Task: estimate the r²SCAN result for ScRe (space group P4/nmm, tetragonal) (NSP calculation).
Answer: compression modulus 109 GPa